Calculated properties

FePd2Au (P4/mmm) was studied in DFT (r2SCAN) (remark: doubtful: it relaxed to a cell whose proportions differ from the given one's by over 8%; without LO-TO splitting), where its highest Γ-point phonon frequency equals 234 cm⁻¹.